First-principles data

RPBE gives Hf₄Sn₂SiGeO₁₆ (P4̄m2, tetragonal) a calculated band gap of 3.4 eV.